DFT results

transition-state theory on rev-vdW-DF2//r²SCAN+rVV10 predicts that the reaction HfCl4 → HfCl3* + Cl* at a full inhibitor layer of trimethoxy(propyl)silane (bound by Si(nPr)(OMe)3 + H* → SiC5H13O2* + CH4O; 2.5 per nm²), less one molecule per cell, on amorphous HfO2 with 6.7 OH per nm² (1.19 nm² cell, gas at 10 Pa) (remark: not checked against measurements; from a constrained structure, not a true saddle; one patch of a glass that a learned potential made; the product can fall back, so it assumes a further step that takes 1 s; with estimated vibrations) has a log10 of the site-normalised net rate (s⁻¹) at 150 °C, parallel reactions not considered of -6.0, a log10 of the site-normalised net rate (s⁻¹) at 250 °C, parallel reactions not considered of -4.9 and a log10 of the site-normalised net rate (s⁻¹) at 350 °C, parallel reactions not considered of -5.9.
r²SCAN+rVV10 predicts that a shorted capacitor of tetragonal (P4mm) BaTiO3 (001) between Ru-ended RuAl(001) electrodes (17 cation planes thick, ending in BaO, CsCl-type RuAl strained to fit the film, abrupt single-domain model, planes counted from the interface that the polarization points away from) (remark: not checked against measurements; the electrode is strained by up to 5.9%) has an electronic density of states D(EF) in cation layer 13 of 0.0016 per eV per cation, an electronic density of states D(EF) in cation layer 14 of 0.16 per eV per cation, an electronic density of states D(EF) in cation layer 15 of 0.0033 per eV per cation, an electronic density of states D(EF) in cation layer 16 of 0.33 per eV per cation and an electronic density of states D(EF) in cation layer 17 of 0.028 per eV per cation.